First-principles data

Calculations on C₁₈H₁₆ClNO in P2₁ with r²SCAN+rVV10 yield a field gradient Vzz (O) of -23.3 ×10²¹ V/m², a field gradient's asymmetry (O) of 0.86, a quadrupole coupling size (O) of 14.4 MHz, a highest NQR line (O) of 3.89 MHz, a field gradient Vzz (N) of -13.6 ×10²¹ V/m² and a field gradient's asymmetry (N) of 0.67. With r²SCAN, we obtain for P2 S1 Se1 Y4 in P2/m a field gradient Vzz (Se) of -1.05 ×10²¹ V/m², a field gradient's asymmetry (Se) of 0.77, a field gradient Vzz (S) of -0.33 ×10²¹ V/m², a field gradient's asymmetry (S) of 0.93, a quadrupole coupling size (S) of 0.554 MHz and a highest NQR line (S) of 0.314 MHz. With r²SCAN+rVV10, we obtain for Tl5ScS4 in C2/m a field gradient Vzz (Sc) of -0.64 ×10²¹ V/m², a field gradient's asymmetry (Sc) of 0.56, a quadrupole coupling size (Sc) of 3.43 MHz and a highest NQR line (Sc) of 0.710 MHz. With r²SCAN, we obtain for Cu1 Rh1 Sr3 in P2₁/m a field gradient Vzz (Rh) of 2.50 ×10²¹ V/m², a field gradient's asymmetry (Rh) of 0.78, a field gradient Vzz (Cu) of -3.70 ×10²¹ V/m², a field gradient's asymmetry (Cu) of 0.48, a quadrupole coupling size (Cu) of 19.7 MHz and a highest NQR line (Cu) of 10.2 MHz.